Computed values

[r²SCAN] Hf3NbCN2 (Imm2), (010) face, 6.8-Å-thick slab: average nearest-neighbor distance = 2.172 Å, film thickness (nucleus to nucleus) = 4.877 Å, shortest nearest-neighbor distance = 2.044 Å
[mBEEF] MnAlTe4 (manganese aluminum telluride) (P2/m), free-standing 2D crystal, 2-layer: spin polarization around the Fermi energy = 4.37 %, maximum site-projected spin moment = 3.524 μB
[PBEsol] Ti2Ru3Sb2 (titanium ruthenium antimonide) (R3m): formation enthalpy = -0.57 eV/atom
[PET-OMAD-S (machine-learned potential)] Ni7SiAl8 (Cmmm), intermediate defect pair: binding energy E_b of the defect pair (negative for attraction) = 0.286 eV
[HSE06] ZnWO4, (001) film, about 8 Å thick ({101} on the underlying tetragonal axes), with S for the outermost O: electron affinity = 5.33 eV
[LDA] SrCaPdNiAs4 (P1): N(E) within ~0.4 eV of E_F = 0.386 states/eV per atom
[HSEsol] marcasite-type OsTe2, (010) face, 12.8-Å-thick slab (remark: doubtful: it includes the strain energy of another functional's geometry): E_surf = 1.39 J m-2
[LDA] ScCrS3 (scandium chromium sulfide) (R-3): maximum site-projected spin moment = 2.644 μB